Computed values

- HfSiO₄ in I4₁/amd, phosphorus-for-silicon substitution (PSi), charge -2, spin 1/2, about C1 symmetry, nucleus: O with 1 P at 1.80 Å and 2 Hf at 2.03 to 2.08 Å, 1.8 Å from the atom with the most spin: r2SCAN on HSE06 geometries (remark: this charge is never the stable one; the sign means little, as η is near 1) nuclear quadrupole coupling constant of ¹⁷O -2.94 MHz
- aqueous conversion of [TaF3(OH)2(H2O)] (octahedral, singlet) to [TaOF3(H2O)2] (octahedral, singlet), reaction balanced with liquid water: ωB97M-V/SMD//B3LYP-D4 with no outer waters (remark: not checked against measurements) standard ΔG at 25 °C 3.4 kJ/mol
- amorphous ternary oxide containing indium and gallium in a mole ratio of 2 to 1, In atom (bonded to 6 O; 2.57 Å from the defect) at interstitial H (charge -1; as a hydroxyl; nearest metals Ga at 2.4 Å, In at 2.6 Å, In at 2.6 Å, Ga at 2.8 Å and In at 2.9 Å): LAK on r2SCAN geometries (remark: such values missed their lab check, which had only other elements; a learned potential made the glass; metals trap two of the electrons, and in HSE06 such forms are almost never as stable as charge +1) ¹¹⁵In quadrupolar coupling constant C_Q -87 MHz
- third transition state in the aqueous cleavage of the Si-Si bond of Si(OSiH3)3-SiH3 (a cluster model of silicon under its native oxide) by HF2⁻, 3 further explicit waters, etchant at 1 mol/L, associative path; at this point: 2 H transfers: ωB97M-V/SMD//B3LYP-D4 IAO atomic charge at the Si centre 2.00 e, leaving Si atom charge (IAO) -0.14 e